Simulation summary

oxygen-vacancy–selenium complex near the amorphous SiO2/amorphous InGaZnO4 interface (model no. 2), 0.5 Å into the amorphous InGaZnO4 from interface 1 by TASK (remark: one site in one model; a metastable level in HSE06; the glass itself may hold the carrier; includes a wider rearrangement of the stack; the same calculation in HSE06 missed its lab check) -> transition level above valence band of amorphous InGaZnO4 (+2/+1) 0.87 eV, transition level above valence band of amorphous InGaZnO4 (+1/0) 0.28 eV